Calculations on rhombohedral NbCu3SeTe3 (R3m) with DD-RSH-CAM yield a calculated minimum vertical band gap of 2.199 eV.